Simulation summary

formula, case, functional, remark, result
free-standing (111) slab of monoclinic (P21/c) HfO2 with 5 cation layers, "clean surface, 1×2 supercell", one-shot HSE06 on r²SCAN+rVV10 orbitals and geometries, not checked against measurements; the k-mesh can miss a band edge, mean ionization potential (IP) of the top and bottom surfaces 7.93 eV; electron affinity averaged over both surfaces 2.17 eV; computed band gap (counting any surface states) 5.8 eV
free-standing (011) slab of polar orthorhombic (Pca21) Hf0.5Zr0.5O2 with 8 cation layers, "polar axis c, Hf and Zr in alternate planes, at -1.5% biaxial strain, with 1 × (OH⁻ added on the positive face and H⁺ added on the negative face) per 36 Å² cell", one-shot HSE06 on r²SCAN+rVV10 orbitals and geometries, not checked against measurements; sensitive to the arrangement of H; the k-mesh can miss a band edge, ionization energy at the positive polar face 7.66 eV; ionization potential of the negatively polarized surface 6.74 eV; EA of the positively polarized surface 2.33 eV; electron affinity E_vac − EC on the side with negative bound polarization charge 1.40 eV; computed band gap (counting any surface states) 5.3 eV